First-principles data

crystal; space group; method; result
monoclinic C14H19NO5S; P21, monoclinic; r2SCAN+rVV10; atomic volume 9.2 A^3/atom
monoclinic Fe2CrAs6; P2/m, monoclinic; DFT-r2SCAN; DOS(EF) 0.27 per eV per atom
orthorhombic WTi8Sb2; Immm, orthorhombic; DFT-r2SCAN; atomic volume 18.0 A^3/atom
triclinic IrZnSr2O6; P-1, triclinic; DFT-r2SCAN; "conduction-band density-of-states effective mass 2.6 m_e; effective conduction band density of states (300 K) 1.1e+20 cm⁻³; CB1–CB2 separation within the CBM spin channel 0.23 eV; mh 2.1 m_e; valence-band density-of-states effective mass 1.9 m_e; hole effective density of states (Nv) at room temperature 6.7e+19 cm⁻³"
orthorhombic CeSrO2Br; Cmc21, orthorhombic; r2SCAN+U; "absolute difference between majority- and minority-spin VBM energies 2.82 eV; energy of the other spin channel's band edge above the conduction band minimum 0.09 eV"
monoclinic Mo2Sc4Ge3C3; C2/c, monoclinic; DFT-r2SCAN; "3d orbital population per Sc atom (occupied states) 1.8; Sc 3d-band center vs. EF (occupied states) -2.71 eV; 4d orbital population per Mo atom (occupied states) 5.1; Mo 4d-band center vs. EF (occupied states) -3.24 eV; 4s orbital population per Ge atom (occupied states) 1.5; Ge 4s-band center vs. EF (occupied states) -8.73 eV"
monoclinic Ga3Au9La; C2/m, monoclinic; DFT-r2SCAN; "5d orbital population per La atom (occupied states) 2.1; La 5d-band center vs. EF (occupied states) -3.25 eV; 4f orbital population per La atom (occupied states) 0.2; La 4f-band center vs. EF (occupied states) -2.67 eV; 5d orbital population per Au atom (occupied states) 9.7; Au 5d-band center vs. EF (occupied states) -4.79 eV"
tetragonal Ga4CuMn2; I4/mmm, tetragonal; DFT-r2SCAN; "NN Cu–Ga separation 2.58 angstrom; NN Mn–Ga separation 2.58 angstrom"
orthorhombic ZnPd3Ca4; Pmm2, orthorhombic; DFT-r2SCAN; "ħω_p (intraband, unscreened) 3.73 eV; unscreened plasma energy (minimum over polarisation directions) 3.13 eV; lowest plasmon frequency 6.89 eV; −Re(ε)/Im(ε) at a wavelength of 633 nm 0.52; αs (opaque sample) 39 %; visible transmittance T_vis at a film thickness of 10 nm 39 %"
orthorhombic Rb3AsSe4; Pnma, orthorhombic; r2SCAN+rVV10; formation energy -0.99 eV per atom
TmMnGe; P-62m; DFT-r2SCAN; "ε1 at 633 nm 8.8; imaginary permittivity ε″ at 633 nm 18"
hexagonal TiS; P63/mmc, hexagonal; DFT-r2SCAN; "ħω_p (intraband, unscreened) 3.38 eV; −Re(ε)/Im(ε) at a wavelength of 633 nm 0.22; αs (opaque sample) 41 %; visible transmittance T_vis at a film thickness of 10 nm 28 %; mean interband ε″ (800–2500 nm) 40"
PdInTaO6; P42nm; DFT-r2SCAN; "stiffness coefficient c11 258 GPa; stiffness coefficient c12 197 GPa; stiffness coefficient c13 159 GPa; stiffness coefficient c33 428 GPa; stiffness coefficient c44 89.6 GPa; stiffness coefficient c66 195 GPa"
tetragonal Al5IrSr; P4/mmm, tetragonal; DFT-r2SCAN; "reflectance at a wavelength of 450 nm 53 %; reflectance at a wavelength of 550 nm 57 %; reflectance at a wavelength of 633 nm 58 %; reflectance at a wavelength of 650 nm 57 %"
CdIn2I2Br2; C2/m; DFT-HSE06; theoretical Eg 2.26 eV
Li3V2(HPO4)2(PO4)2; P1; r2SCAN+U; "ΔE_hull 21 meV per atom; ρ_calc 3.04 g/cm^3"
triclinic BaSbSe2F; P-1, triclinic; r2SCAN+rVV10; "5p orbital population per Ba atom (occupied states) 6.0; occupied Ba 5p band centre relative to the VBM -11.39 eV; 5s orbital population per Sb atom (occupied states) 1.8; occupied Sb 5s band centre relative to the VBM -8.30 eV; 5p orbital population per Sb atom (occupied states) 2.3; occupied Sb 5p band centre relative to the VBM -2.76 eV"
tetragonal AlZnNi6; P4/mmm, tetragonal; DFT-r2SCAN; "average atomic basin volume of nickel from Bader analysis 12.1 Å^3; average atomic basin volume of zinc from Bader analysis 10.4 Å^3; average atomic basin volume of aluminum from Bader analysis 4.9 Å^3"
rhombohedral Sc2AsTe; R-3m, rhombohedral; DFT-r2SCAN; "magnitude of the As quadrupole coupling constant 2.11 MHz; maximum arsenic nuclear quadrupole resonance (NQR) frequency 1.05 MHz; Vzz at the Te nucleus 4.07 ×10²¹ V/m²; η of the EFG at Te 0.00"
rhombohedral SnFeCo2O6; R3, rhombohedral; r2SCAN+U; bulk modulus 199 GPa
hexagonal GaPt; P63/mmc, hexagonal; DFT-r2SCAN; "Vzz at the Ga nucleus 3.19 ×10²¹ V/m²; η of the EFG at Ga 0.00; magnitude of the Ga quadrupole coupling constant 13.2 MHz; maximum gallium nuclear quadrupole resonance (NQR) frequency 6.59 MHz"
monoclinic CuCaP4O12; C2/c, monoclinic; DFT-r2SCAN; "stiffness coefficient c11 89.6 GPa; stiffness coefficient c12 44.0 GPa; stiffness coefficient c13 39.9 GPa; stiffness coefficient c22 117 GPa; stiffness coefficient c23 24.0 GPa; stiffness coefficient c33 31.1 GPa"
monoclinic BiSnSr; Cm, monoclinic; r2SCAN+rVV10; "ε1 at 633 nm -1.3; imaginary permittivity ε″ at 633 nm 19"
monoclinic Cr2NiCuO8; C2/m, monoclinic; r2SCAN+U shifted to the HSE06 gap; "theoretical offset of the absorption onset above the band gap 0.28 eV; direct optical absorption onset E_onset at 10 μm⁻¹ 3.71 eV; α_dir(589 nm) 0.00 per μm; photovoltaic efficiency limit of a 0.5 μm film from direct optical transitions 4.6 %"